Within DFT-r2SCAN, zircon-type YbVO₄ is found to have a formation energy per atom of -3.08 eV per atom.